Calculated properties

Mg₇Sc₃ in C2/m, #12 was studied in r²SCAN, where its plasma frequency equals 3.25 eV, its rms Fermi velocity equals 3.62 ×10⁵ m/s, its resistivity times mean free path equals 18.5 ×10⁻¹⁶ Ω m², its lowest plasma frequency equals 2.86 eV, its highest plasma frequency equals 3.58 eV and its resistivity times mean free path along best axis equals 15.8 ×10⁻¹⁶ Ω m².